DFT results

A neutral Pb-on-Se antisite in MgPbSSe in P-6m2 (32-atom cell) was studied in rSCAN (remark: doubtful), where its net spin magnetic moment per cell equals 0.131 μ_B and its maximum atom-resolved spin moment equals 0.033 μ_B.